Simulation summary

| Crystal | Theory | Remark | Energy change on exchange with a surface atom [eV] |
|---|---|---|---|
| Ta/Cu(110) (single adatom, 3% biaxial compression) | r²SCAN+rVV10 | the adatom is metastable, as it's lower once it enters or rearranges the surface; the adatom is partly embedded, or the surface buckles under it | -0.325 |